Calculated properties

crystal  space group  functional  remark  energy of mixing from PbS and SnS in the Fm-3m structure [meV/atom]
cubic Sn3PbS4  Pm-3m  r2SCAN  doubtful: the cell and its end members may not have kept one structure  6.619
SnPbS2  P4/mmm  revPBE  doubtful: it includes the strain energy of another functional's geometry  6.796